Calculations on interstitial Cl in HfB2 in P6/mmm (under 1 bar of Cl2, if no compound forms) with PBEsol on rescaled r²SCAN geometries (remark: not checked against measurements) yield a base-10 logarithm of the solid solubility of chlorine at 100 °C in atoms per matrix atom of -166.1, a base-10 logarithm of the solid solubility of chlorine at 400 °C in atoms per matrix atom of -94.3 and a base-10 logarithm of the solid solubility of chlorine at 800 °C in atoms per matrix atom of -61.0.
With RPBE on rescaled r²SCAN geometries, we obtain for a Cl interstitial in ruthenium dioxide (RuO2) in P4_2/mnm (Cl kicks out one O and occupies its site, Cl2 partial pressure of 1 bar, neglecting compound formation) (remark: not checked against measurements; run without spin, though r2SCAN would give the crystal moments) a base-10 logarithm of the solid solubility of chlorine at 100 °C in atoms per matrix atom of -76.8, a base-10 logarithm of the solid solubility of chlorine at 400 °C in atoms per matrix atom of -44.7 and a base-10 logarithm of the solid solubility of chlorine at 800 °C in atoms per matrix atom of -29.7.